Formula  Space group  System  Method  Result
NiGeTeO6  P312  -  r2SCAN+U  calculated band gap 2.9 eV
Na2HfMoO6  P-31c  element: O  r2SCAN meta-GGA  energy of a vacancy of O in a face 4.66 eV
Ni5IrTe4  Pm  -  r2SCAN meta-GGA  formation energy -0.1 eV/atom
Mg3BiN  Pm-3m  -  r2SCAN meta-GGA  density 5.82 g/cm³; energy above competing phases -10 meV/atom; cohesive energy 3.08 eV/atom
Ta7PtB8  Pmmn  -  r2SCAN meta-GGA  formation energy -0.8 eV/atom
D022 TaPd3  I4/mmm  -  r2SCAN with the RPA's correction  mean energy of a set of vacancies with the RPA's correction 2.00 eV
V2SiO5  P-1  -  r2SCAN+U  calculated band gap 1.4 eV
KNiVS4  P4_2/mnm  -  r2SCAN+rVV10  magnetic moment 0.0 μB/atom